DFT results

Calculations on Fe_Co (site 4 of 4) in Co7Cu [No. 166] (3.57% Fe doping) with r2SCAN meta-GGA yield a D(E) averaged from about 0.4 eV below to about 0.4 eV above E_F of 0.723 states/eV per atom, a near-E_F spin polarization of -61.68 %, a net spin magnetisation per cell of 51.77 μB and a maximum local spin moment of 2.966 μB.
With rVV10, we obtain for S substituting for Se (site 5 of 5) in NbW3Se5Te3 [P1] (1 in 10) a D(E) averaged from about 0.4 eV below to about 0.4 eV above E_F of 0.455 states/eV per atom.
Calculations on Cd_Ga in Mg6ZnGa [No. 38] (1 out of 8) with HISS yield a D(E) averaged from about 0.4 eV below to about 0.4 eV above E_F of 0.311 states/eV per atom.
With optB88-vdW, we obtain for LaMnAl11 [No. 2] a D(E) averaged from about 0.4 eV below to about 0.4 eV above E_F of 0.478 states/eV per atom.
Calculations on Rh3Te8 [R-3] with GGA-PBEsol yield a D(E) averaged from about 0.4 eV below to about 0.4 eV above E_F of 0.349 states/eV per atom.
With r2SCAN meta-GGA, we obtain for Cr substituting for W in WTi2VC4 [P-1] (1 in 4) a D(E) averaged from about 0.4 eV below to about 0.4 eV above E_F of 0.355 states/eV per atom, a near-E_F spin polarization of -4.72 %, a net spin magnetisation per cell of 1.698 μB and a maximum local spin moment of 1.963 μB.
With BLYP, we obtain for Pb_Nb in TaNbW2 [No. 216] (1 out of 8) (remark: doubtful) a D(E) averaged from about 0.4 eV below to about 0.4 eV above E_F of 0.688 states/eV per atom.
With r2SCAN meta-GGA, we obtain for neutral V_Ni (4-fold site) in CuNi5Te8 [No. 119] (supercell of 28 atoms) a D(E) averaged from about 0.4 eV below to about 0.4 eV above E_F of 0.584 states/eV per atom.
With r2SCAN meta-GGA, we obtain for Pt_Au (8-fold site) in Mg4Au3Bi [No. 166] (16.7% Pt doping) a D(E) averaged from about 0.4 eV below to about 0.4 eV above E_F of 0.280 states/eV per atom.
With OFR2, we obtain for MoIr2Rh4Ga [No. 123] a D(E) averaged from about 0.4 eV below to about 0.4 eV above E_F of 0.678 states/eV per atom and a formation energy referenced to the P4/mmm phases of MoRh6Ga and MoIr6Ga of -1.583 meV atom⁻¹.
With r2SCAN meta-GGA, we obtain for Ti2Co3Ir3 [No. 166] a D(E) averaged from about 0.4 eV below to about 0.4 eV above E_F of 0.987 states/eV per atom, a G_VRH of 152.0 GPa, a Hill-averaged Young's modulus of 385.1 GPa, an elastic stiffness coefficient c11 of 523.0 GPa, an elastic stiffness coefficient c12 of 171.7 GPa and an elastic stiffness coefficient c13 of 138.2 GPa.
Calculations on Cr3N [No. 149] with HSE06 hybrid DFT yield a D(E) averaged from about 0.4 eV below to about 0.4 eV above E_F of 0.654 states/eV per atom.